First-principles data

At the PBEsol level, Zn2Pb3S3Se2 (Imm2) (remark: doubtful: the gap is so narrow that the bands may be crossed or inverted) shows a theoretical smallest direct gap of 0.433 eV.
At the LDA level, K2AgF3 (P-3m1) (remark: doubtful) shows a hole mass (harmonic mean over directions) of 4.995 m_e.
At the optB88-vdW+U level, C8H12Cl4N4O2V2 (P-1) (at 2 GPa) shows a net moment of 0.06 μB/atom.
According to r²SCAN+SOC, W3Si2 (P4/mbm) ((001) in-plane biaxial strain of +2%, no out-of-plane cell relaxation) has a density of states within about 0.2 eV of the Fermi level of 0.500 states/eV per atom, an energy relative to the unstrained cell of 20.17 meV/atom and a mean in-plane stress, positive in tension of 10.79 GPa.
According to MACE-MPA-0 (machine-learned potential), Os3Ge (Pm-3m) has a volume of 14.4 Å³/atom.
At the OFR2 level, NaTaF6 (R-3m) shows a mean electron mass of 1.42 m_e.
At the HSE12s level, Hg2Cd2STe3 (Pmmm) shows a theoretical band gap of 0.00 eV.
According to PBEsol, WMo (Cmme) has a volume of 15.5 Å³/atom.
At the GW (G0W0@HSE06) level, Ca2Ga2O5 (Ima2) (ε_biax = -1% in the (001) plane) shows a theoretical smallest direct gap of 5.017 eV.
At the r2SCAN level, In2CS (I-42d) shows an elastic Debye temperature of 326.1 K.
According to rev-vdW-DF2, Ge2TeSe (P4/mmm) (+0.5% uniaxial strain along [110]) has a volume of 24.9 Å³/atom.
At the HSE06 level, HfTa2Fe3 (P4/mmm) shows a net moment of 0.37 μB/atom.
According to HSE12, C11b Cr2Al (-2% uniaxial strain parallel to [100]) has a theoretical band gap of 0.00 eV.
According to MGGAC, Y2Ga2Se (R-3m) has a theoretical band gap of 0.00 eV.
According to HSE06, Ni2CuSn4 (R-3m) has a density of states within about 0.2 eV of the Fermi level of 0.268 states/eV per atom.
According to PET-OMAD-S (machine-learned potential), ZrPdSn (Pnma) has a shear modulus (Hill average) of 35.95 GPa, a Young's modulus (Hill average) of 98.21 GPa, a Poisson's ratio (Hill average) of 0.366, a longitudinal speed of sound in a polycrystal of 4.314 km/s, a transverse speed of sound in a polycrystal of 1.983 km/s and an elastic Debye temperature of 248.6 K.
At the HSE06 level, Mn3CoFe6Ni6 (I4mm) (+3% uniaxial strain along [001]) shows a density of states within about 0.4 eV of the Fermi level of 0.281 states/eV per atom, a spin polarisation near the Fermi level of -35.29 % and a largest spin moment on one atom of 3.806 μB.
At the r2SCAN level, InSn2Sb3 (Cmcm) shows a volume of 28.7 Å³/atom.
At the EAM (force field) level, W6Cu7 (R-3m) shows a bulk modulus of 210 GPa.
At the SevenNet-0 (machine-learned potential) level, RhCo3Ni2 (Amm2) shows a bulk modulus of 193 GPa.
At the HSE06 level, Rb2TeO2F4 (I4/m) (-0.75% uniaxial strain parallel to [100]) shows a theoretical band gap of 5.38 eV.
According to PBEsol, KRb5Cu2Br4 (C2/m) (using the KRb5Au2Br4 cell parameters) (remark: doubtful) has a hole mass (harmonic mean over directions) of 1.830 m_e.
According to TM, Pb2Hg2S3Te (Pmmm) has an energy of formation of -0.27 eV/atom.
According to r2SCAN, Nb4Mo3Ni2 (P-3m1) has a volume of 15.7 Å³/atom.